Calculated properties

* Hf3VSe8, As substituting for Se (next to 3 Hf) in a sheet, 12.5% As: optB88-vdW electronic DOS in a window of about ±0.4 eV centered on the Fermi energy 0.450 states/eV per atom, spin polarisation of the electronic states near the Fermi level 41.58 %, net spin magnetization integrated over the cell 0.940 μ_B, max. atomic spin moment ms 1.189 μ_B
* W2Ta2S3Te3Se2 (P3m1), Bi dopant on a Ta site (6-fold site), x_Bi = 25%: optB88-vdW electronic DOS in a window of about ±0.4 eV centered on the Fermi energy 0.478 states/eV per atom
* ordered Ta0.2Nb0.8N (Amm2): DFT-LDA electronic DOS in a window of about ±0.4 eV centered on the Fermi energy 0.121 states/eV per atom
* TaNbC2 (R-3m), P substituting for C, 1 in 14: r2SCAN meta-GGA electronic DOS in a window of about ±0.4 eV centered on the Fermi energy 0.330 states/eV per atom
* rock salt scandium nitride (Fm-3m): DFT (PBE) electronic DOS in a window of about ±0.4 eV centered on the Fermi energy 0.036 states/eV per atom
* In2GaSb3 (P3m1), neutral interstitial Li, 24-atom supercell: DFT (PBEsol) electronic DOS in a window of about ±0.4 eV centered on the Fermi energy 0.139 states/eV per atom
* TaNbAsP (Cm), with -0.75% equibiaxial strain parallel to (010) in the ordered crystal's frame: revPBE electronic DOS in a window of about ±0.4 eV centered on the Fermi energy 0.234 states/eV per atom
* Ti4Si3Ge (Fmmm), Ta substituting for Ti (site 2 of 2), 1 in 16: r2SCAN+SOC electronic DOS in a window of about ±0.4 eV centered on the Fermi energy 0.560 states/eV per atom
* GaB2AsSb2 (P3m1): DFT-LDA electronic DOS in a window of about ±0.4 eV centered on the Fermi energy 0.171 states/eV per atom
* PtSe (P42/mmc): r2SCAN+SOC electronic DOS in a window of about ±0.4 eV centered on the Fermi energy 0.170 states/eV per atom
* AuCd3 (Pm-3m), Pt dopant on an Au site, site fraction 1/8: DFT (PBEsol) electronic DOS in a window of about ±0.4 eV centered on the Fermi energy 0.246 states/eV per atom
* W4CrN5 (Amm2), O substituting for N (site 3 of 5), 20% O: DFT (PBEsol) electronic DOS in a window of about ±0.4 eV centered on the Fermi energy 0.523 states/eV per atom, spin polarisation of the electronic states near the Fermi level 13.73 %, net spin magnetization integrated over the cell 2.67 μ_B